Calculated properties

Mg_Hf near the a-HfO<sub>2</sub>/a-InGaZn<sub>4</sub>O<sub>7</sub> interface, z = 0.7 Å into a-HfO<sub>2</sub> (z = 0 at interface 1), bonding neighbors: 5 O / hybrid DFT (HSE06) (remark: one site in one model; a metastable level; not converged with the cell's size; this method missed its lab check) / Fermi level above the amorphous InGaZn<sub>4</sub>O<sub>7</sub> VBM at which charge states -1 and -2 have equal formation energy 1.51 eV / E<sub>C</sub> − E<sub>t</sub> (-1/-2, a-InGaZn<sub>4</sub>O<sub>7</sub>) 0.96 eV / Fermi level above the amorphous HfO<sub>2</sub> VBM at which charge states -1 and -2 have equal formation energy 1.24 eV / E<sub>C</sub> − E<sub>t</sub> (-1/-2, a-HfO<sub>2</sub>) 4.31 eV
near-interface O vacancy with 2 N substituted for 2 O beside it, for amorphous Al<sub>2</sub>O<sub>3</sub> on amorphous InGaZn<sub>4</sub>O<sub>7</sub>, d<sub>int</sub> = 0.1 Å (in a-Al<sub>2</sub>O<sub>3</sub>, from interface #1) / TASK (remark: one site in one model; a metastable level in HSE06; involves a charge at which two N have bonded as N2 or its anion; the defect moves or rebonds away from this site; includes a wider rearrangement of the stack; the same calculation in HSE06 missed its lab check) / Fermi level above the amorphous InGaZn<sub>4</sub>O<sub>7</sub> VBM at which charge states +3 and +2 have equal formation energy 1.10 eV